HfZrO4 [Pc, monoclinic], yttrium incorporated on the zirconium sublattice neighboring lanthanum incorporated on the zirconium sublattice (Y_Zr–La_Zr), ordered phase of the alloy, minimum-energy defect configuration at each q by DD-r2SCAN (remark: not checked against measurements) => relaxation volume (charge 0) 19.4 Å³, slope of the formation energy with tensile biaxial strain in the (001) plane (charge 0) -332 meV/%, slope of the formation energy with tensile strain under uniaxial stress along [100] (charge 0) -10 meV/%
amorphous Ga-Zn oxide (Ga:Zn = 5:1), O atom (neighbours Ga at 1.83 Å (which has 4 O), Ga at 1.96 Å (5 O), Ga at 1.97 Å (5 O)), defect-free, quenched sample 7, 1 eV broadening, energy scale calibrated to ZnO's measured peak by r2SCAN with half a core hole (remark: such values missed their lab check; a learned potential made the glass) => onset of the O K-edge absorption (where the cross-section reaches 0.25 Mb) 532.12 eV, centroid of the O K-edge absorption (over 528 to 548 eV) 539.47 eV, peak energy of the O K-edge absorption (1st of 3 peaks) 534.6 eV, peak energy of the O K-edge absorption (2nd of 3 peaks) 541.7 eV, peak energy of the O K-edge absorption (3rd of 3 peaks) 544.5 eV
low-cristobalite SiO2 (101) facet terminated by single silanols at 4.9/nm², N atom (in C6H17N3Zr; bonded to 2 C and Zr; N-C 1.35 to 1.46 Å, N-Zr 2.10 Å) of the adsorbed product of the step O-Zr(NMe2)3* + H → O-Zr(NMe2)2(NMeCH2)* + H2 (earlier: Zr(NMe2)4 binds at O-H and loses NMe2 as HNMe2), adsorption density 0.61 nm⁻² by r2SCAN+rVV10 (remark: the product may have lower forms) => height above the adsorbate-free surface's top heavy atom 2.5 Å
the reaction HI* → H* + I* on Si-terminated tetragonal WSi2(112) precovered with 14.5 O per nm², 1.24 nm² cell by harmonic transition-state theory on optB88-vdW//rev-vdW-DF2 (remark: the same calculation in rev-vdW-DF2 missed its lab check on clean surfaces' barriers; the layer has a lower arrangement that the search missed; the barrier may be too high, as the path starts above the reactants' lowest state; the surface itself rearranges; the layer rearranges into a higher form than its reference, and a lower one may exist; may include a further rebuilding of the surface) => log10 of the reaction probability per collision from the gas (300 °C, if the layer doesn't block it) -17.2
bond scission in SiBrCH3* to give CH3* and SiBr* on ZrSi2(021) with Si termination (axis convention c < a < b) by RPBE//rev-vdW-DF2 => activation barrier from the adsorbed reactant 1.40 eV
wurtzite GaN [P63mc], Li on Ga's site next to interstitial H, charge +1, spin 1, about Cs symmetry, nucleus: Li with 4 N at 1.91 to 2.25 Å, 1 H at 2.01 Å and 3 Ga at 2.55 to 2.59 Å, part of the defect, 2.05 Å from the atom with the most spin by hybrid DFT (HSE06) => principal ⁷Li hyperfine value (smallest in size) 4.65 MHz, principal ⁷Li hyperfine value (middle in size) 8.56 MHz, principal ⁷Li hyperfine value (largest in size) 13.4 MHz
cubic CoSi2 [Fm-3m, cubic], palladium incorporated on the cobalt sublattice (Pd_Co) by RPBE on r2SCAN geometries (remark: not checked against measurements) => solution energy (against bulk Pd and bulk Co) 0.61 eV
CH3CH(CH3)OH adsorbed on CO-precovered Ru(0001) with 9.8 CO per nm², slab area 1.02 × 10⁻¹⁴ cm² per cell by rev-vdW-DF2 => net Bader charge on the adsorbate 0.15 e, work function change on adsorption -0.84 eV, highest harmonic wavenumber of the adsorbate 3501 cm-1
cubic Si [Fd-3m, cubic], Au at an Si lattice site, negative Frank partial (vacancy type),, Burgers vector 1/3⟨111⟩, line along ⟨110⟩, fault plane (111), core structure: 5/7 ring, with every atom fourfold, one defect per 15.4 Å of line by DFT (r2SCAN) (remark: not checked against measurements) => transition level above the bulk valence band (0/-1, at the core) 0.24 eV, transition level above the bulk valence band (+1/0, in the bulk) 0.14 eV, transition level above the bulk valence band (0/-1, in the bulk) 0.50 eV
hydroxylated (-111) surface of monoclinic HfO2 with 2.3 terminal and 2.3 bridging OH groups per nm², O atom (in C6H14O2Ti; bonded to C and Ti) of the adsorbed product of the step O-H* + O-Ti(OiPr)3* → (O)2Ti(OiPr)2* + iPrOH (earlier: Ti(OiPr)4 binds at O-H and loses OiPr as iPrOH), adsorption density 0.76 nm⁻² by HSE06 ΔSCF on r2SCAN+rVV10 geometries (remark: its lab check passed, but had no case like this; the product may have lower forms) => core-level O 1s binding energy (from the vacuum level of the adsorbate-free surface, calibrated to one measured line) 536.22 eV, core-level O 1s binding-energy shift (relative to the substrate's own line) 1.03 eV
pristine (110) face of NiAl, ordered monolayer of the alcohol C18H38O (R-OH → RO* + ½ H2, R = octadecyl), coverage 3.46 molecules nm⁻², 2 per surface cell by r2SCAN+rVV10 on rev-vdW-DF2 geometries (remark: not checked against measurements) => reaction energy per molecule (from the uncoated surface and the gas, negative if favourable) -2.30 eV, work function of the uncoated surface 4.86 eV
amorphous indium-zinc oxide (5:1 In:Zn), O atom (bonded to 3 In and 1 Zn; 3.85 Å from the defect) at an O vacancy (charge +2; the missing O was bonded to 2 In and 1 Zn; nearest metals Zn at 2.3 Å, In at 2.3 Å, In at 2.5 Å, Zn at 3.0 Å and Zn at 3.1 Å) by HSE06 on r2SCAN geometries (remark: such values missed their lab check; a learned potential made the glass) => quadrupole coupling C_Q of ¹⁷O 2.28 MHz
step BH3* + F* → BH2* + HF* on Ir(211) with a preadsorbed F coverage of 12.8 nm⁻², slab area 1.09 × 10⁻¹⁴ cm² per cell by harmonic transition-state theory on optB88-vdW//rev-vdW-DF2 (remark: the same calculation in rev-vdW-DF2 missed its lab check on clean surfaces' barriers; the layer rearranges into a higher form than its reference, and a lower one may exist) => log10 of the forward rate constant in s⁻¹ (200 °C, per site at unit coverages) 1.5, log10 of the forward rate constant in s⁻¹ (300 °C, per site at unit coverages) 3.6, log10 of the forward rate constant in s⁻¹ (400 °C, per site at unit coverages) 5.1
fivefold site of ScF3(100), ligand transfer F* + AlCl(CH3)2 → CH3* + AlFCl(CH3), which hands CH3 to a top Sc atom (originally bonded to 5 F; already with 2 CH3 in place of as many F), periodic surface cell, 1.62 nm² in area by HSE06-D3(BJ)//r2SCAN+rVV10 (remark: not checked against measurements; other bonds change too) => reaction energy (from the separated reactants to the adsorbed products, before desorption) 0.25 eV
NiSi2 [Fm-3m], fluorite-type structure, in tension along [111], other stresses relaxed by DFT (r2SCAN) (remark: not checked against measurements; in r2SCAN an instability sets in before the peak) => engineering tensile strain at the peak stress 30 %
RuAl bicrystal (CsCl structure type) with Al atoms replaced by Mn at its Σ9 (221)[1-10] symmetric tilt boundary, areal solute density 3.75 atoms/nm² by PBEsol + Landauer transport (remark: the same calculation in r2SCAN missed its lab check on pure metals' clean boundaries; the solute hardly binds there; the solute's site lies off the boundary plane; what a magnetic solute adds depends strongly on the functional; may not be converged) => specific resistance of one spin channel alone (spin up) 2.50 fΩ m², specific resistance of one spin channel alone (spin down) 2.04 fΩ m²